* MgAgAs-type TiPtGe, cobalt on the titanium site (CoTi), 1/8 substitution: HSE06 hybrid DFT theoretical maximum gap around the Fermi energy 0.917 eV, theoretical HOMO-LUMO gap 0.000 eV, net spin magnetization integrated over the cell 1.001 μ_B, largest single-site spin moment (m_max) 2.390 μ_B